compound  case  functional  remark  ΔEB(Ga 1s, initial state) with respect to the pristine-film Ga average [eV]  initial-state Ga 1s core-level binding energy shift relative to the same atom in the defect-free structure [eV]
amorphous In-Ga oxide (In:Ga = 1:5)  Ga atom (bonded to 4 O; 3.83 Å from the defect) at an O vacancy with one H 2.2 Å away (charge -1; as H on metal; the missing O was bonded to 3 Ga; the metals nearest to the vacant site are Ga at 1.5 Å, Ga at 1.6 Å, Ga at 2.2 Å, In at 3.2 Å and Ga at 3.4 Å)  r²SCAN  not checked against measurements; a learned potential made the glass; metals trap two of the electrons, and in HSE06 such forms are almost never as stable as charge +1; without the cell's charged background, about 0.2 eV higher per unit of positive charge; with the core hole its sign may differ  0.41  -0.17
amorphous InGaZnO4 (cooled at 270 K/ps)  Ga atom (bonded to 4 O; 3.16 Å from the defect) at interstitial H (charge +1; as a hydroxyl; nearest metals Ga at 2.4 Å, Zn at 2.5 Å, Ga at 3.2 Å, Ga at 3.3 Å and In at 3.4 Å)  r²SCAN  not checked against measurements; a learned potential made the glass; without the cell's charged background, about 0.2 eV higher per unit of positive charge; with the core hole its sign may differ  0.12  -0.05
amorphous Ga-Zn oxide (Ga:Zn = 5:1)  Ga atom (bonded to 5 O; to 4 O without the defect; 2.45 Å from the defect) at interstitial H (charge -1; as a hydroxyl; nearest metals Ga at 2.4 Å, Ga at 2.5 Å, Ga at 2.5 Å, Ga at 2.7 Å and Ga at 2.9 Å)  r²SCAN  not checked against measurements; a learned potential made the glass; metals trap two of the electrons; includes a lasting rearrangement of the glass; without the cell's charged background, about 0.2 eV higher per unit of positive charge; with the core hole its sign may differ  -0.27  -0.40
amorphous Ga2O3  Ga atom (bonded to 5 O; 3.28 Å from the defect) at an O vacancy holding two H (charge 0; as two H on metals; the missing O was bonded to 3 Ga; nearest metals Ga at 1.9 Å, Ga at 2.2 Å, Ga at 2.6 Å, Ga at 2.7 Å and Ga at 2.9 Å)  r²SCAN  not checked against measurements; a learned potential made the glass; with the core hole its sign may differ  -0.07  0.14
amorphous InGaO_x (In/Ga = 1/2)  Ga atom (bonded to 4 O; 3.09 Å from the defect) at an O vacancy (charge +2; the missing O was bonded to 1 In and 2 Ga; nearest metals Ga at 2.0 Å, Ga at 2.3 Å, In at 2.5 Å, Ga at 2.9 Å and Ga at 3.1 Å)  r²SCAN  not checked against measurements; a learned potential made the glass; without the cell's charged background, about 0.2 eV higher per unit of positive charge; with the core hole its sign may differ  -0.01  0.05
a-InGaZnO (In:Ga:Zn = 2:3:1)  Ga atom (bonded to 4 O; 3.43 Å from the defect) at interstitial H (charge +1; as a hydroxyl; nearest metals Ga at 2.4 Å, Ga at 2.7 Å, Ga at 2.7 Å, Ga at 3.4 Å and In at 3.5 Å)  r²SCAN  not checked against measurements; a learned potential made the glass; without the cell's charged background, about 0.2 eV higher per unit of positive charge; with the core hole its sign may differ  -0.34  -0.01
amorphous GaZnO_x (Ga/Zn = 2/1)  Ga atom (bonded to 4 O; 3.29 Å from the defect) at an O vacancy with one H 2.6 Å away (charge -1; as H on metal; the missing O was bonded to 3 Ga; the metals nearest to the vacant site are Ga at 1.4 Å, Ga at 1.6 Å, Ga at 2.2 Å, Ga at 3.4 Å and Zn at 3.4 Å)  r²SCAN  not checked against measurements; a learned potential made the glass; metals trap two of the electrons; without the cell's charged background, about 0.2 eV higher per unit of positive charge; with the core hole its sign may differ  -0.24  -0.41
amorphous In-Ga-Zn oxide (In:Ga:Zn = 1:1:2)  Ga atom (bonded to 4 O; 3.65 Å from the defect) at an O vacancy with one H 3.1 Å away (charge -1; as H on metal; the missing O was bonded to 2 Ga and 1 Zn; the metals nearest to the vacant site are In at 1.8 Å, Zn at 2.1 Å, Ga at 2.7 Å, In at 3.0 Å and Ga at 3.1 Å)  r²SCAN  not checked against measurements; a learned potential made the glass; it may ionize in a larger cell; metals trap two of the electrons, and in HSE06 such forms are almost never as stable as charge +1; without the cell's charged background, about 0.2 eV higher per unit of positive charge; with the core hole its sign may differ  0.77  -0.03
amorphous GaZnO_x (Ga/Zn = 1/1)  Ga atom (bonded to 5 O; to 4 O without the defect; 3.86 Å from the defect) at interstitial H (charge -1; as a hydroxyl; nearest metals Ga at 2.5 Å, Zn at 2.6 Å, Zn at 2.7 Å, Ga at 2.7 Å and Ga at 3.6 Å)  r²SCAN  not checked against measurements; a learned potential made the glass; metals trap two of the electrons; includes a lasting rearrangement of the glass; without the cell's charged background, about 0.2 eV higher per unit of positive charge; with the core hole its sign may differ  -0.21  -0.44
amorphous Ga-Zn oxide (Ga:Zn = 1:2)  Ga atom (bonded to 4 O; 3.05 Å from the defect) at interstitial H (charge -1; as H on metal; nearest metals Zn at 1.6 Å, Zn at 1.6 Å, Ga at 3.0 Å, Zn at 3.5 Å and Zn at 3.6 Å)  r²SCAN  not checked against measurements; a learned potential made the glass; usually not the lowest form at this charge; includes a lasting rearrangement of the glass; without the cell's charged background, about 0.2 eV higher per unit of positive charge; with the core hole its sign may differ  -0.40  0.15
a-InGaZnO (In:Ga:Zn = 1:2:1)  Ga atom (bonded to 4 O; 2.46 Å from the defect) at interstitial H (charge +1; as a hydroxyl; nearest metals Ga at 2.5 Å, In at 2.7 Å, In at 3.0 Å, Zn at 3.0 Å and Ga at 3.1 Å)  r²SCAN  not checked against measurements; a learned potential made the glass; without the cell's charged background, about 0.2 eV higher per unit of positive charge; with the core hole its sign may differ  0.25  0.51
a-InGaZnO (In:Ga:Zn = 1:4:1)  Ga atom (bonded to 5 O; to 6 O without the defect; 2.18 Å from the defect) at an O vacancy holding one H (charge -1; as H on metal; the missing O was bonded to 1 In, 1 Ga and 2 Zn; nearest metals Zn at 1.9 Å, Zn at 2.0 Å, Ga at 2.2 Å, In at 2.2 Å and Ga at 3.4 Å)  r²SCAN  not checked against measurements; a learned potential made the glass; metals trap two of the electrons, and in HSE06 such forms are almost never as stable as charge +1; includes a lasting rearrangement of the glass; without the cell's charged background, about 0.2 eV higher per unit of positive charge; with the core hole its sign may differ  0.37  0.02